- complex of one oxygen vacancy and 2 fluorine atoms near the a-SiO₂/a-InGaZnO₄ interface, 3.3 Å from interface 1 on the amorphous InGaZnO₄ side: HISS (remark: one site in one model; includes a wider rearrangement of the stack; a lower structure may be missing; not checked against measurements) passivation reaction energy (negative if exothermic) exchanging atoms with F2 molecules (Fermi level at mid-gap of amorphous InGaZnO4) -4.71 eV, passivation reaction energy (negative if exothermic) from 2 HF, releasing H2 (Fermi level at mid-gap of amorphous InGaZnO4) 1.37 eV